- Cd4S3Te (space group Pm), In substituting for Cd (site 2 of 4), 1 in 16: r²SCAN+D4 substitution energy 0.96 eV
- InGaPSb (space group P3m1), S substituting for P, 1 in 9: hybrid DFT (HSE06) (remark: doubtful) substitution energy 0.38 eV
- hexagonal Ni5Yb (space group #191), substitutional iron on the nickel site (8-fold site), on 1 of 30 sublattice sites: PET-OMat-S (machine-learned potential) substitution energy 0.15 eV
- tetragonal aluminium arsenide (space group #136), substitutional tin on the arsenic site, on 1 of 16 sublattice sites: hybrid DFT (HSE06) (remark: doubtful: it includes the strain energy of another functional's geometry) substitution energy 2.86 eV